Computed values

Task: estimate the r2SCAN result for Sc2PtAg (space group Fm-3m).
Answer: unscreened plasma energy of free electrons 5.26 eV, lowest plasmon 11.94 eV, plasmonic quality −ε1/ε2 at 633 nm 0.39, sunlight absorbed by an opaque piece 41 %, daylight through a 10 nm film 58 % and mean interband ε2 from 800 to 2500 nm 29

Task: estimate the r²SCAN+SOC result for CsRbS₂SeSi (space group C2/m, monoclinic).
Answer: valence spin splitting 0.00 meV, valence spin splitting coefficient α 0.00 eV Å, conduction spin splitting 0.00 meV and conduction spin splitting coefficient α 0.00 eV Å

Q: What does r2SCAN give for BaCu3In3 (space group Pmmn)?
A: The electrons per atom (filled shells, Ba 5p) is 5.9, the band centre from the Fermi level (filled shells, Ba 5p) is -13.49 eV, the electrons per atom (filled shells, Cu 3d) is 9.8, the band centre from the Fermi level (filled shells, Cu 3d) is -2.99 eV, the electrons per atom (filled shells, In 5s) is 1.3 and the band centre from the Fermi level (filled shells, In 5s) is -5.40 eV.

Q: What does r²SCAN+rVV10 give for Mg2ZnBi2 (space group Ibam)?
A: The unscreened plasma energy of free electrons is 2.28 eV, the least unscreened plasma energy over polarisations is 1.97 eV, the lowest plasmon is 12.74 eV, the sunlight absorbed by an opaque piece is 49 %, the daylight through a 10 nm film is 14 % and the width of hyperbolic range is 0.00 eV.

Q: What does r2SCAN give for Mg3RuGa2 (space group Immm)?
A: The shear modulus is 39.7 GPa, the Young's modulus is 102 GPa, the Poisson ratio is 0.28, the density is 4.90 g/cm³, the hydrostatic bulk modulus is 76.9 GPa and the universal anisotropy index is 1.5.

Task: estimate the r²SCAN+rVV10 result for C₃₂H₃₂ClN₄O₄Ru₂ (space group I4̄, tetragonal).
Answer: elastic constant (C11) 32.2 GPa, elastic constant (C12) 12.7 GPa, elastic constant (C13) 4.7 GPa, elastic constant (C33) 40.1 GPa, elastic constant (C44) 1.6 GPa and elastic constant (C66) 14.2 GPa

Q: What does r²SCAN+U shifted to the HSE06 gap give for CaLaFeCrO6 (space group Pc)?
A: The refractive index at long wavelengths is 2.36, the electronic permittivity is 5.58, the refractive index at 589 nm is 2.68, the birefringence at long wavelengths is 0.126, the birefringence at 589 nm is 0.204 and the onset of direct absorption at 1 per μm is 2.19 eV.

Q: What does r²SCAN+U+rVV10 give for Cl₈KSn₂V (space group P1̄, triclinic)?
A: The energy of formation is -1.44 eV/atom.